Ba2AuGa5 in #63 / r2SCAN meta-GGA / density of states at the Fermi energy 0.41 per eV per atom
NaUO(PO4) in #15 / r2SCAN+U / calculated direct gap E_g^dir 2.16 eV / calculated SOC-corrected band gap 1.83 eV
Sc2S3 in #166 / r2SCAN+rVV10 / minimum Sc–S interatomic distance 2.47 Å
Cu6AuAl2 in #2 / r2SCAN meta-GGA / wavelength of the dip in R(λ) 510 nm / reflectance at the dip 46 %